DFT results

r2SCAN+rVV10 predicts that RhTeBr in P2/m has a calculated band gap of 0.00 eV.

r2SCAN+U predicts that GaCoSr₂O₅ in P1 has a calculated band gap of 0.42 eV.